Calculations on the (001) surface of Pd4Ni (I4/mmm) (9.3 Å film) with PBEsol+DMFT yield a theoretical bandgap of 0.0 eV.